1. Sr3GeO5 (space group P4/ncc): r²SCAN energy above the convex hull 6 meV atom⁻¹, cohesive energy 5.40 eV/atom, crystal density 4.96 g cm⁻³
2. Sc2CF2 (space group P-3m1): r2SCAN+rVV10 average on-site harmonic force constant for scandium 211 N/m, average on-site harmonic force constant for carbon 218 N/m, average on-site harmonic force constant for fluorine 103 N/m
3. Nb5Ga13 (space group Cmmm), n-type carriers: r2SCAN + SOC (remark: The undoped crystal's own electrons and holes change the coefficient by 10 μV/K or more up to 10²¹ per cm³ at 300 K, up to 10²¹ at 600 K and up to 10²¹ at 900 K, and the second set's often at heavier doping and lower temperature too. Those values, of which some even have their sign reversed, hang on the overlap, and on giving electrons and holes the same relaxation time. HSE06 gives these bands no gap) thermoelectric power (TEP) at 600 K with doping of 1e+18 per cubic centimetre 22 μV/K, thermoelectric power (TEP) at 600 K with doping of 1e+19 per cubic centimetre 22 μV/K, thermoelectric power (TEP) at 600 K with doping of 1e+20 per cubic centimetre 22 μV/K, thermoelectric power (TEP) at 600 K with doping of 1e+21 per cubic centimetre 22 μV/K
4. CdZnSeS (space group P3m1), n-type carriers: r2SCAN + SOC thermoelectric power (TEP) at 900 K with doping of 1e+18 per cubic centimetre -398 μV/K, thermoelectric power (TEP) at 900 K with doping of 1e+19 per cubic centimetre -210 μV/K, thermoelectric power (TEP) at 900 K with doping of 1e+20 per cubic centimetre -76 μV/K